Formula	Symmetry	System	Method	Remark	Result
Mo2KS6	#227	-	PW91	doubtful	DOS near EF (about ±0.4 eV) 0.593 states/eV per atom
CuLu3S3Te2	#189	+1.5% (10-10) biaxial strain	MACE-MPA-0 (machine-learned potential)	-	atomic volume 36 Å^3/atom
ilmenite-type calcium stannate	-	-	TPSS	doubtful: it includes the strain energy of another functional's geometry	ΔHf -2.4 eV per atom
ordered Cd0.5Mg0.5V2O4	#216	-	LDA	-	magnetization M 0.1 μ_B/atom
SnCsClBr2	#123	-	LDA	-	ΔHf -1.6 eV per atom
ordered Hf0.75Ti0.25N	#44	-	r2SCAN	-	ΔHf -1.9 eV per atom
TiNbSr2O6	#123	-	SevenNet-l3i5 (machine-learned potential)	without LO-TO splitting	highest optical phonon frequency at Γ 596 cm-1
Sn4Mn6ZrGe2	#191	-	PBE	-	ΔHf -0.1 eV per atom